RbNaAuBi (Ama2, orthorhombic) by DFT-HSE06 -> calculated energy band gap 1.13 eV
Li2AlRhO4 (P2/m, monoclinic) by DFT-HSE06 -> calculated energy band gap 3.64 eV
MgAg2SnS4 (P-42m, tetragonal) by vdW-DF-cx -> calculated energy band gap 0.55 eV
MgS2 (Pnnm, orthorhombic), fixed MgSe2 cell by DFT-PBEsol -> calculated energy band gap 1.47 eV